DFT results

formula & system & method & remark & isotropic ²⁷Al hyperfine coupling a [MHz] & axial ²⁷Al hyperfine coupling b (A∥ = a + 2b) [MHz] \\
\hline
2H-aluminum nitride & Zr_Al, charge -1, spin 1, about C3v symmetry, nucleus: Al with 4 N at 1.89 to 1.92 Å, 4.58 Å from the atom with the most spin & r2SCAN on HSE06 geometries & the isotropic part lacks core polarization & -1.97 & -0.17 \\